Q: What does HSE06 give for rhombohedral PbSrNa2Cl6 [R3] (sheared by +3.38% between the [11-20] and [1-100] axes)?
A: The calculated Eg^dir is 5.373 eV.